Simulation summary

a-InGaZnO4 obtained at a quenching rate of 270 K ps⁻¹, Ga atom (neighbours O at 1.79, 1.89 and 1.91 Å; nearest metal Zn at 2.69 Å; 1.82 Å from the defect) with the most spin in its sphere at an O vacancy holding one H (charge 0; as H on metal; the missing O was bonded to 1 In, 1 Ga and 2 Zn; nearest metals Ga at 1.8 Å, Zn at 1.9 Å, Zn at 2.2 Å, In at 2.4 Å and Zn at 3.4 Å) by LAK on r2SCAN geometries (remark: not checked against measurements; a learned potential made the glass; it may ionize in a larger cell; the isotropic part lacks core polarization; this form is never the stable one in HSE06) -> Ga-69 isotropic HFCC 1345 MHz, ⁶⁹Ga hyperfine tensor principal component with the smallest absolute value 1291 MHz, intermediate-magnitude ⁶⁹Ga A-tensor principal component 1295 MHz, ⁶⁹Ga HFC tensor principal value of greatest magnitude 1449 MHz
In-Ga-Zn oxide (amorphous, 1:4:1 metal atomic ratio), Ga atom (neighbours O at 1.84, 1.85, 1.87 and 1.91 Å; nearest metal Ga at 3.09 Å; 3.48 Å from the defect) at an O vacancy with one H 4.3 Å away (charge 0; as H on metal; the missing O was bonded to 3 Ga; the metals nearest to the vacant site are Ga at 1.7 Å, Zn at 2.0 Å, In at 2.1 Å, Ga at 3.1 Å and Zn at 3.4 Å) by HSE06 on r2SCAN geometries (remark: not checked against measurements; a learned potential made the glass; this method's Ga and In couplings were 30 to 70% too small in two measured radicals; the isotropic part lacks core polarization; this form is never the stable one in HSE06) -> Ga-69 isotropic HFCC 31.1 MHz, ⁶⁹Ga hyperfine tensor principal component with the smallest absolute value 28.9 MHz, intermediate-magnitude ⁶⁹Ga A-tensor principal component 29.2 MHz, ⁶⁹Ga HFC tensor principal value of greatest magnitude 35.1 MHz
In-Ga-Zn oxide (amorphous, 1:3:2 metal atomic ratio), Ga atom (neighbours O at 1.80, 1.83 and 1.90 Å; H at 1.67 Å; nearest metal Ga at 3.15 Å; 1.67 Å from the defect) at an O vacancy holding one H (charge 0; as H on metal; the missing O was bonded to 2 Ga and 1 Zn; nearest metals Ga at 2.0 Å, Zn at 2.0 Å, Ga at 2.1 Å, Ga at 3.4 Å and Zn at 3.9 Å) by HSE06 on r2SCAN geometries (remark: not checked against measurements; a learned potential made the glass; this method's Ga and In couplings were 30 to 70% too small in two measured radicals; the isotropic part lacks core polarization; this form is never the stable one in HSE06) -> Ga-69 isotropic HFCC 135 MHz, ⁶⁹Ga hyperfine tensor principal component with the smallest absolute value 127 MHz, intermediate-magnitude ⁶⁹Ga A-tensor principal component 128 MHz, ⁶⁹Ga HFC tensor principal value of greatest magnitude 149 MHz
In-Ga-Zn oxide (amorphous, 1:1:2 metal atomic ratio), Ga atom (neighbours O at 1.83, 1.85, 1.88 and 1.91 Å; nearest metal Zn at 3.17 Å; 4.55 Å from the defect) at an O vacancy holding one H (charge 0; as H on metal; the missing O was bonded to 2 Ga and 1 Zn; nearest metals Ga at 1.5 Å, Zn at 2.0 Å, In at 3.0 Å, Zn at 3.2 Å and Zn at 3.3 Å) by DFT (r2SCAN) (remark: not checked against measurements; a learned potential made the glass; this method's Ga and In couplings were 30 to 70% too small in two measured radicals; the isotropic part lacks core polarization; this form is never the stable one in HSE06) -> Ga-69 isotropic HFCC 128 MHz, ⁶⁹Ga hyperfine tensor principal component with the smallest absolute value 124 MHz, intermediate-magnitude ⁶⁹Ga A-tensor principal component 124 MHz, ⁶⁹Ga HFC tensor principal value of greatest magnitude 136 MHz
amorphous Ga-Zn oxide (Ga:Zn = 1:5), Ga atom (neighbours O at 1.82, 1.83 and 1.85 Å; nearest metal Zn at 2.68 Å; 2.71 Å from the defect) at an O vacancy holding one H (charge 0; as H on metal; the missing O was bonded to 1 Ga and 2 Zn; nearest metals Zn at 1.8 Å, Zn at 2.1 Å, Zn at 2.7 Å, Ga at 2.7 Å and Zn at 2.8 Å) by HSE06 on r2SCAN geometries (remark: not checked against measurements; a learned potential made the glass; this method's Ga and In couplings were 30 to 70% too small in two measured radicals; the isotropic part lacks core polarization; this form is never the stable one in HSE06) -> Ga-69 isotropic HFCC 878 MHz, ⁶⁹Ga hyperfine tensor principal component with the smallest absolute value 823 MHz, intermediate-magnitude ⁶⁹Ga A-tensor principal component 832 MHz, ⁶⁹Ga HFC tensor principal value of greatest magnitude 979 MHz
amorphous indium-gallium oxide (1:5 In:Ga), Ga atom (neighbours O at 1.90, 1.90, 1.91, 1.99 and 2.09 Å; nearest metal Ga at 2.92 Å; 4.23 Å from the defect) at an O vacancy holding one H (charge 0; as H on metal; the missing O was bonded to 4 Ga; nearest metals Ga at 1.9 Å, Ga at 2.1 Å, Ga at 2.5 Å, Ga at 2.5 Å and Ga at 2.6 Å) by LAK on r2SCAN geometries (remark: not checked against measurements; a learned potential made the glass; it may ionize in a larger cell; the isotropic part lacks core polarization; this form is never the stable one in HSE06) -> Ga-69 isotropic HFCC 191 MHz, ⁶⁹Ga hyperfine tensor principal component with the smallest absolute value 187 MHz, intermediate-magnitude ⁶⁹Ga A-tensor principal component 187 MHz, ⁶⁹Ga HFC tensor principal value of greatest magnitude 200 MHz